Ge7C in No. 38 by PET-MAD-S 1.6 (machine-learned potential) => formation energy from the elements 0.4 eV atom⁻¹